Simulation summary

According to DFT-PBEsol, rhombohedral Sn₂AsPS₆ [R3] (remark: doubtful: it includes the strain energy of another functional's geometry) has an E_mix (ref. SnPS₃ and SnAsS₃, both R-3) of 0.615 meV atom⁻¹.